First-principles data

Formula	Symmetry	System	Theory	Result
tetragonal NiCu3Al4	P4/mmm, no. 123	In incorporated on the Al sublattice (In_Al) (14-fold site), 25% In doping	DFT (PBEsol)	mean density of states in a window of roughly ±0.4 eV centred on EF 0.237 states/eV per atom
cubic EuCl2	Fm-3m, no. 225	-	DFT (PBEsol)	largest atomic spin magnetic moment 6.688 μ_B